Simulation summary

* monoclinic HfO2 [P21/c], Sn on Hf's site next to interstitial H, charge +1: r2SCAN (remark: such values missed their lab check) O 1s binding energy shift relative to defect-free bulk in the initial-state approximation (single atom 1.1 Å from the defect centre) 2.06 eV, O 1s binding energy shift relative to defect-free bulk in the initial-state approximation (single atom 2.0 Å from the defect centre) 0.25 eV, O 1s binding energy shift relative to defect-free bulk in the initial-state approximation (single atom 2.1 Å from the defect centre) 0.29 eV, O 1s binding energy shift relative to defect-free bulk in the initial-state approximation (single atom 2.2 Å from the defect centre) 0.13 eV, O 1s binding energy shift relative to defect-free bulk in the initial-state approximation (single atom 2.6 Å from the defect centre) 0.41 eV, oxygen 1s initial-state chemical shift in binding energy, referenced to the perfect lattice and averaged over the 2 atoms in the lower-valued of 2 distinct sets lying 3.1 Å from the centre of the defect 0.23 eV
* InGaZnO4 [P2/m], N on O's site next to a vacancy of O, Ga and Zn ordered in rows, charge +1, on the O site with 2 Ga at 1.88 to 2.15 Å and 2 Zn at 1.97 Å: r2SCAN (remark: such values missed their lab check) initial-state O 1s core-level binding-energy shift relative to the perfect crystal, averaged over 2 atoms 2.6 Å from the defect center 0.92 eV, O 1s binding energy shift relative to defect-free bulk in the initial-state approximation (single atom 2.8 Å from the defect centre) 0.03 eV, O 1s binding energy shift relative to defect-free bulk in the initial-state approximation (single atom 2.9 Å from the defect centre) 0.06 eV, O 1s binding energy shift relative to defect-free bulk in the initial-state approximation (single atom 3.1 Å from the defect centre) 0.61 eV, O 1s binding energy shift relative to defect-free bulk in the initial-state approximation (single atom 3.5 Å from the defect centre) 0.54 eV, initial-state O 1s core-level binding-energy shift relative to the perfect crystal, averaged over 2 atoms 3.9 Å from the defect center 0.60 eV
* α-quartz SiO2 [P3221], As on Si's site next to S on O's site, charge -1: r2SCAN (remark: such values missed their lab check) initial-state O 1s core-level binding-energy shift relative to the perfect crystal, averaged over 2 atoms 3.9 Å from the defect center -0.80 eV, initial-state O 1s core-level binding-energy shift relative to the perfect crystal, averaged over 2 atoms 4.2 Å from the defect center -0.67 eV, O 1s binding energy shift relative to defect-free bulk in the initial-state approximation (single atom 4.5 Å from the defect centre) -0.96 eV
* α-Al2O3, complex of Al-site C and Al-site Ga, q = +1: r2SCAN (remark: such values missed their lab check) O 1s binding energy shift relative to defect-free bulk in the initial-state approximation (single atom 4.1 Å from the defect centre) 0.56 eV
* monoclinic ZrO2, complex of Zr-site Si and interstitial F, q = -1: r2SCAN (remark: such values missed their lab check) O 1s binding energy shift relative to defect-free bulk in the initial-state approximation (single atom 4.4 Å from the defect centre) -0.44 eV
* bixbyite In2O3 [Ia-3], complex of O-site C and In-site Ge, q = +3, 6-fold coordinated In site, host In–O bond lengths 2.13–2.23 Å: r2SCAN (remark: such values missed their lab check) O 1s binding energy shift relative to defect-free bulk in the initial-state approximation (single atom 3.8 Å from the defect centre) 1.26 eV, O 1s binding energy shift relative to defect-free bulk in the initial-state approximation (single atom 3.9 Å from the defect centre) 1.19 eV, O 1s binding energy shift relative to defect-free bulk in the initial-state approximation (single atom 4.3 Å from the defect centre) 1.11 eV
* HfZrO4 [Pc], Au on Hf's site, polar orthorhombic phase, Hf and Zr in alternate (001) planes, charge -3: r2SCAN (remark: such values missed their lab check) O 1s binding energy shift relative to defect-free bulk in the initial-state approximation (single atom 2.9 Å from the defect centre) -1.06 eV, O 1s binding energy shift relative to defect-free bulk in the initial-state approximation (single atom 3.1 Å from the defect centre) -0.39 eV, O 1s binding energy shift relative to defect-free bulk in the initial-state approximation (single atom 3.6 Å from the defect centre) -0.31 eV